First-principles data

BEEF-vdW run on La12PdAuIn4 (No. 189), -1.5% isotropic strain within the (0001) plane finished: density of states within about 0.4 eV of the Fermi level = 1.445 states/eV per atom, energy relative to the unstrained cell = 1.424 meV/atom, mean in-plane stress, positive in tension = -0.659 GPa
MACE-MPA-0 (machine-learned potential) run on Zn9Ni2Au (No. 123) (remark: without LO-TO splitting) finished: highest zone-center phonon frequency = 191 cm-1